Within DD-PBE0 on HSE06 geometries, Mn incorporated on the Ga sublattice neighboring a F interstitial defect in wurtzite GaN in P6$_{3}$mc (charge +2, spin 1/2, about Cs symmetry, nucleus: Mn with 4 N at 1.56 to 1.90 Å, part of the defect and with the most spin) (remark: not checked against measurements; may be spin-contaminated) is found to have a quadrupole coupling eQVzz/h of ⁵⁵Mn of -29.4 MHz.